Computed values

## amorphous In-Zn mixed oxide with a molar In-to-Zn ratio of 2:1, In atom (bonded to 6 O; 3.80 Å from the defect) at an O vacancy (charge +2; the missing O was bonded to 3 In; nearest metals In at 2.1 Å, In at 2.5 Å, In at 2.8 Å, Zn at 3.0 Å and Zn at 3.3 Å)
HSE06 on r²SCAN geometries results
remark: such values missed their lab check, which had only other elements; a learned potential made the glass; includes a lasting rearrangement of the glass; the sign means little, as η is near 1
¹¹⁵In NQCC (C_Q): -183 MHz

## amorphous In-Zn oxide (In:Zn = 5:1), In atom (bonded to 6 O; 3.78 Å from the defect) at an O vacancy (charge +2; the missing O was bonded to 3 In; nearest metals In at 2.1 Å, In at 2.1 Å, In at 2.7 Å, Zn at 3.0 Å and In at 3.8 Å)
LAK on r²SCAN geometries results
remark: such values missed their lab check, which had only other elements; a learned potential made the glass
¹¹⁵In NQCC (C_Q): 147 MHz

## amorphous In2O3, In atom (bonded to 5 O at 2.10 to 2.22 Å), defect-free, quenched sample 7
r²SCAN with semicore states results
remark: such values missed their lab check, which had only other elements; a learned potential made the glass
¹¹⁵In NQCC (C_Q): -182 MHz

## amorphous In-Ga mixed oxide with a molar In-to-Ga ratio of 1:2, In atom (bonded to 6 O and 1 H; to 6 O without the defect; 2.11 Å from the defect) at an O vacancy with one H 2.3 Å away (charge -1; as H on metal; the missing O was bonded to 1 In and 3 Ga; the metals nearest to the vacant site are Ga at 1.6 Å, Ga at 1.7 Å, Ga at 2.3 Å, In at 2.7 Å and Ga at 3.3 Å)
LAK on r²SCAN geometries results
remark: such values missed their lab check, which had only other elements; a learned potential made the glass; metals trap two of the electrons, and in HSE06 such forms are almost never as stable as charge +1
¹¹⁵In NQCC (C_Q): 134 MHz

## amorphous phase of In-Ga-Zn-O with 10:1:1 cation stoichiometry, In atom (bonded to 6 O at 2.10 to 2.24 Å), quenched, defect-free, sample ID 7
LAK on r²SCAN geometries results
remark: such values missed their lab check, which had only other elements; a learned potential made the glass
¹¹⁵In NQCC (C_Q): 224 MHz

## amorphous In-Ga-Zn oxide (In:Ga:Zn = 2:3:1), In atom (bonded to 5 O; 3.98 Å from the defect) at an O vacancy (charge +2; the missing O was bonded to 1 In and 2 Ga; nearest metals Ga at 2.0 Å, In at 2.0 Å, Ga at 3.0 Å, Ga at 3.1 Å and Ga at 3.5 Å)
r2SCAN results
remark: such values missed their lab check, which had only other elements; a learned potential made the glass
¹¹⁵In NQCC (C_Q): 157 MHz
quadrupolar asymmetry parameter η_Q: 0.62

## amorphous In-Ga oxide (In:Ga = 1:1), In atom (bonded to 5 O; 3.39 Å from the defect) at an O vacancy with one H 3.0 Å away (charge +1; as H on metal; the missing O was bonded to 2 In and 2 Ga; the metals nearest to the vacant site are In at 2.2 Å, Ga at 2.4 Å, Ga at 2.4 Å, In at 2.8 Å and Ga at 3.4 Å)
r2SCAN results
remark: such values missed their lab check, which had only other elements; a learned potential made the glass
¹¹⁵In NQCC (C_Q): -171 MHz
quadrupolar asymmetry parameter η_Q: 0.46